DFT results

Mg6LuSc (P-6m2) was studied in PET-OMAD-S (machine-learned potential), where its elastic modulus C44 equals 21.59 GPa.
Within MACE-MPA-0 (machine-learned potential), ordered ScIn0.5Ga0.5O3 (R3) is found to have an elastic modulus C44 of 69.25 GPa, a VRH Poisson's ratio of 0.312, a longitudinal wave speed cL in a polycrystal of 7.087 km s⁻¹, a transverse sound velocity vt of the polycrystalline aggregate of 3.702 km s⁻¹ and a Debye temperature from elastic constants of 541.9 K.